| crystal | symmetry | system | theory | remark | result |
|---|---|---|---|---|---|
| VNi5 | F-43m | in the ZrNi5 lattice | DFT-LDA | - | density of states within about 0.2 eV of the Fermi level 0.938 states/eV per atom |
| Zr2VGa3 | R-3m | - | GGA-PBEsol | without LO-TO splitting | top optical phonon 366 cm-1 |